Computed values

When Cd5HgSTe5 (Pmm2) is calculated with HSE06, the formation energy is -0.54 eV/atom.

When zinc hexafluorotitanate (Fm$\bar{3}$m, cubic) is calculated with WC (remark: doubtful: it includes the strain energy of another functional's geometry), the formation energy is -2.99 eV/atom.